Computed values

WMo2O6 in #136 was studied in TASK, where its density of electronic states g(E) within roughly 0.4 eV on either side of the Fermi level equals 0.335 states/eV per atom.
Within hybrid DFT (HSE06), a neutral C monovacancy (VC) (site 3 of 5) in Si8C7Ge in #25 (periodic cell with 32 atoms) is found to have a density of electronic states g(E) within roughly 0.4 eV on either side of the Fermi level of 0.074 states/eV per atom.
Within hybrid DFT (HSE06), a Fe-on-Co substitution (FeCo) (9-fold site) in Co5Sn7 in #107 (substitution level 1/15) is found to have a density of electronic states g(E) within roughly 0.4 eV on either side of the Fermi level of 0.353 states/eV per atom.
Within DFT (r2SCAN), a Sn-on-P substitution (SnP) in ordered InP0.5Sb0.5 in #156 (substitution level 1/9) is found to have a density of electronic states g(E) within roughly 0.4 eV on either side of the Fermi level of 0.162 states/eV per atom.